{"compound": "Ti4In3", "system": "(0001) film, about 12 Å thick ({0001} on the underlying hexagonal axes), with Ga for the outermost In", "method": "optB88-vdW", "magnetic moment [μB per atom]": 0.19}